Computed values

BiCoC3O3 (space group I41/amd), scheme: MBD-FI, parts: molecules
functional: HSE06 without dispersion (on r2SCAN+rVV10's structures)
lattice energy E_latt at the HSE06 level with no dispersion term: -46.6 kJ mol⁻¹